{"compound": "the product complex of the gas-phase ligand exchange RhCl3 + In(CH3)3 → Rh(CH3)Cl2 + In(CH3)2Cl", "system": "singlet", "method": "ωB97X-D3(BJ)", "r_In–Cl (bond formed during the reaction) [Å]": 2.33, "Mayer bond order (MBO) of the In–Cl bond created during the reaction": 0.99}
{"compound": "gas-phase ligand exchange between InHCl2 and BH3 to form InH2Cl and BH2Cl", "method": "ωB97X-D3(BJ)", "first reactant's reacting In–Cl bond length [Å]": 2.30, "In–Cl Mayer bond order in the first reactant (reacting bond)": 1.02, "Hirshfeld atomic charge on indium in reactant 1 [e]": 0.62, "r(B-H) for the reacting bond of reactant 2 [Å]": 1.20, "Mayer bond order in reactant 2 of the B–H bond involved in the reaction": 0.98, "q_Hirshfeld(B) in reactant 2 [e]": 0.18}
{"compound": "the gas-phase protolysis In(CH3O)Cl2 + CH3OH → In(CH3O)2Cl + HCl", "method": "ωB97X-D3(BJ)", "first reactant's reacting In–Cl bond length [Å]": 2.30, "In–Cl Mayer bond order in the first reactant (reacting bond)": 1.03, "Hirshfeld atomic charge on indium in reactant 1 [e]": 0.72, "r(H-O) for the reacting bond of reactant 2 [Å]": 0.96, "Mayer bond order in reactant 2 of the H–O bond involved in the reaction": 0.98}